1. diamond cubic elemental silicon, substitutional gallium next to nickel at an interstitial site: r²SCAN complex binding energy ((Ga_Si-Ni_i)⁻¹ from Ga_Si⁻¹ + Ni_i⁰, energy cost of separating the pair) 0.06 eV
2. monoclinic indium gallium zinc oxide (InGaZnO4) in P2/m, gallium-on-zinc antisite defect next to a tungsten-for-indium substitution, ordered arrangement of the alloy atoms: HSE complex binding energy ((Ga_Zn-W_In)⁺³ from Ga_Zn⁺¹ + W_In⁺², energy cost of separating the pair) -0.61 eV, complex binding energy ((Ga_Zn-W_In)⁺² from Ga_Zn⁺¹ + W_In⁺¹, energy cost of separating the pair) -0.35 eV